First-principles data

Formula & Space group & Functional & Speed of sound (shear waves, polycrystal) [km s⁻¹] & Debye temperature Θ$_D$ from the average sound velocity [K] \\
\hline
Al$_4$BaGe$_2$Si$_2$Zr & P2/m, monoclinic & MACE-MPA-0 (machine-learned potential) & 2.713 & 324.9 \\
ScAl$_2$In$_3$N$_6$ (scandium aluminum indium nitride) & Cm, monoclinic & DFT (PBEsol) & 3.405 & 477.4 \\
As$_3$Nb$_4$O$_{16}$P & P1, triclinic & SevenNet-0 (machine-learned potential) & 2.575 & 353.6 \\
Ag2In2TeSe3 & Fmm2 & MACE-MPA-0 (machine-learned potential) & 1.439 & 154.5 \\
C$_3$Hf$_2$N$_2$NbTi$_2$ & Imm2, orthorhombic & SevenNet-0 (machine-learned potential) & 3.928 & 582.9 \\
YTi$_2$AlN$_4$ (yttrium titanium aluminum nitride) & P$\bar{4}$2m, tetragonal & PET-MAD-S 1.6 (machine-learned potential) & 4.093 & 581.3 \\
Cd$_2$SSe$_2$TeZn$_2$ & Pmm2, orthorhombic & PET-MAD-S 1.6 (machine-learned potential) & 1.992 & 223.8 \\
CdMgO$_{12}$Si$_4$Sn$_2$ & C2, monoclinic & MACE-MPA-0 (machine-learned potential) & 3.108 & 443.1 \\
Nb$_3$O$_{10}$Sb & Cm, monoclinic & SevenNet-0 (machine-learned potential) & 2.507 & 342.0 \\
intermetallic HfZrMoW$_3$ & R3m, rhombohedral & SevenNet-0 (machine-learned potential) & 1.805 & 229.7 \\
intermetallic NbMo$_2$ & Fmmm, orthorhombic & DFT (PBE) & 3.183 & 416.9 \\
Ag2Al2Se3S & C2 & MACE-MPA-0 (machine-learned potential) & 1.897 & 218.9 \\